Computed values

Q: What does DFT-r2SCAN give for TiCo6Zn5 (space group P2/m)?
A: The maximum integrated spin magnetization within an atomic sphere is 1.51 μB and the energy by which the best altermagnetic configuration is favored over the best non-altermagnetic one is -28 meV per magnetic atom.

Q: What does DFT-r2SCAN give for La2FeCo3 (space group Cmcm)?
A: The maximum integrated spin magnetization within an atomic sphere is 2.88 μB and the energy by which the best altermagnetic configuration is favored over the best non-altermagnetic one is -126 meV per magnetic atom.